First-principles data

CsAsP2O8 (space group No. 147) / r²SCAN / ⟨V_Bader⟩(Cs): 37.0 Å³ / ⟨V_Bader⟩(As): 5.5 Å³ / ⟨V_Bader⟩(P): 2.9 Å³ / ⟨V_Bader⟩(O): 15.0 Å³
WIr2 (space group No. 63) / r²SCAN / ⟨V_Bader⟩(W): 12.4 Å³ / ⟨V_Bader⟩(Ir): 15.7 Å³
WNi2Cu (space group No. 123) / r²SCAN / ⟨V_Bader⟩(W): 13.9 Å³ / ⟨V_Bader⟩(Ni): 11.4 Å³ / ⟨V_Bader⟩(Cu): 11.2 Å³
Mo3SCl7 (space group No. 156) / r2SCAN+U+rVV10 / ⟨V_Bader⟩(Mo): 14.2 Å³ / ⟨V_Bader⟩(S): 26.2 Å³ / ⟨V_Bader⟩(Cl): 27.4 Å³
Y8Pd24Al (space group No. 221) / r²SCAN / ⟨V_Bader⟩(Y): 13.5 Å³ / ⟨V_Bader⟩(Pd): 18.9 Å³ / ⟨V_Bader⟩(Al): 5.8 Å³
Fe2Co5SiB2 (space group No. 127) / r²SCAN / ⟨V_Bader⟩(Fe): 10.1 Å³ / ⟨V_Bader⟩(Co): 10.5 Å³ / ⟨V_Bader⟩(Si): 10.7 Å³ / ⟨V_Bader⟩(B): 7.3 Å³
TiRh4Zn3 (space group No. 123) / r²SCAN / ⟨V_Bader⟩(Ti): 8.8 Å³ / ⟨V_Bader⟩(Rh): 16.8 Å³ / ⟨V_Bader⟩(Zn): 10.7 Å³
C14H18Cl2N2O2 (space group P-1) / r2SCAN+rVV10 / ⟨V_Bader⟩(C): 8.4 Å³ / ⟨V_Bader⟩(H): 5.7 Å³ / ⟨V_Bader⟩(O): 17.2 Å³ / ⟨V_Bader⟩(N): 13.6 Å³ / ⟨V_Bader⟩(Cl): 30.1 Å³